Computed values

SnInY2 (space group P2_1/m), 119Sn Mössbauer spectrum / r²SCAN / δIS (Sn, rel. to CaSnO3 or SnO2) 1.81 mm/s / tin quadrupole splitting Δ 0.67 mm/s / Sn-site Vzz -8.06 ×10²¹ V/m² / Sn quadrupolar asymmetry parameter ηQ 0.17